Calculated properties

beta-gallia (C2/m), germanium on the gallium site neighboring zinc on the gallium site, defect charge +1, S = 1/2, Ga positions (4 × O, d_avg = 1.84 Å) and (4 × O, d_avg = 1.84 Å), ~C1 point symmetry / PBEsol on HSE06 geometries / total spin-up minus spin-down population of the Ga atoms: -0.01 electrons / total spin-up minus spin-down population of the Ge atoms: 0.00 electrons / total spin-up minus spin-down population of the O atoms: 1.00 electrons / total spin-up minus spin-down population of the Zn atoms: 0.02 electrons